DFT results

| Formula | Space group | System | Theory | Remark | Result |
|---|---|---|---|---|---|
| Bi3SbSe6 | - | 2D sheet, uniaxial strain of +1% in the sheet plane, transverse to the shortest primitive vector | rSCAN | doubtful | CBM depth below vacuum 5.07 eV |
| monoclinic Mn2Ge2Se3Te | Pm | - | rev-vdW-DF2 | - | shortest bond length from Se to its first coordination sphere 2.624 Å; first-shell Se bond distance (max.) 3.045 Å |
| trigonal ordered Mg0.5Cd0.5S | P3m1 | uniaxial strain ε = -1% along [1-100] | PBE | without LO-TO splitting | maximum zone-center phonon frequency (no LO-TO splitting) 318 1/cm |
| orthorhombic AlInPAs | Pmm2 | - | PW91 | - | atomic volume 24.7 Å³/atom |
| orthorhombic Au2GeP2 | Cmcm | - | MACE-MPA-0 (machine-learned potential) | - | lowest Γ-point phonon frequency excluding acoustic modes (imaginary reported as negative) -62.06 1/cm |
| NiFe | P4/nmm | +2% biaxial strain in the (110) plane, other dimensions held | PBE | - | average nearest-neighbor distance 2.521 Å; shortest bond length from Fe to its first coordination sphere 2.521 Å; first-shell Fe bond distance (max.) 2.658 Å |
| hexagonal AlRh | P-6m2 | - | PBEsol | - | density of states within about 0.2 eV of the Fermi energy 0.707 states/eV per atom; Fermi velocity averaged over the Fermi surface 5.021 10⁵ m/s |
| rhombohedral RuWC | R3m | - | PET-MAD-S 1.6 (machine-learned potential) | - | elastic stiffness constant C44 133.2 GPa; Poisson's ratio from the Hill-averaged bulk and shear moduli 0.329; longitudinal acoustic velocity (polycrystalline average) 5.881 km s⁻¹; transverse wave speed cT in a polycrystalline solid 2.969 km s⁻¹; ΘD (elastic) 437.9 K |
| GeSiO4 | P321 | +2% uniaxial strain along [0001], other dimensions held | PET-MAD-S 1.6+D3(BJ) (machine-learned potential) | - | strain energy 4.377 meV/atom; longitudinal stress in uniaxial tension (+) or compression (−) 4.245 GPa |
| orthorhombic PtRu3 | Pmm2 | - | PET-OMat-S (machine-learned potential) | - | formation energy per atom 0.05 eV atom⁻¹ |
| cubic AlPtW6 | Pm-3 | - | MACE-MPA-0 (machine-learned potential) | - | formation energy per atom -0.05 eV atom⁻¹ |
| monoclinic SnTiSr2O6 | C2/m | - | PBE | - | formation energy per atom -2.68 eV atom⁻¹ |
| ZrSSe | - | sheet | PBEsol | doubtful | ionization potential (IP) 5.75 eV |
| tetragonal NiIn2Co | P4/mmm | - | PBE | - | magnetic moment per atom 0.23 μ_B/atom |
| monoclinic PtCo2Ir | C2/m | (001)-plane biaxial strain: +1% | PBEsol | - | magnetic moment per atom 1.02 μ_B/atom |
| orthorhombic ordered Mg0.25Zn0.75O | Pmm2 | - | SCAN | - | electron effective mass 0.24 m_0 |
| orthorhombic SnBaSTe | Pmm2 | using the BaNiSTe cell parameters | PBE | - | density of states within about 0.2 eV of the Fermi energy 0.343 states/eV per atom |
| monoclinic Y2GeSiO7 | Cm | uniaxial strain ε = +3% along [001] | r2SCAN | doubtful | harmonic average of the effective mass of holes over crystal directions 3.561 m_0 |
| monoclinic Ta2HfPbSe8 | Cm | - | PBEsol | - | formation energy per atom -0.60 eV atom⁻¹ |
| CdSnO2 | P4/nmm | on the lattice of MgSnO2 | LDA | - | electron effective mass 0.28 m_0 |
| Y2GaAlN4 | P3m1 | - | SevenNet-l3i5 (machine-learned potential) | - | bulk modulus K 131 GPa |
| trigonal Ni5Fe | P-3m1 | at p = 8 GPa | EAM (force field) | - | atomic volume 10.4 Å³/atom |
| LaYSc2O6 | I-42m | - | PBEsol | - | atomic volume 12.6 Å³/atom |
| hexagonal InS | P6_3/mmc | - | LAK | - | density of states within about 0.2 eV of the Fermi energy 0.324 states/eV per atom; Fermi velocity averaged over the Fermi surface 6.702 10⁵ m/s |